{"formula": "YZn4Al8", "sg": "#139", "xc": "DFT (LDA)", "remark": "doubtful: it includes the strain energy of another functional's geometry", "E_f [eV atom⁻¹]": -0.08}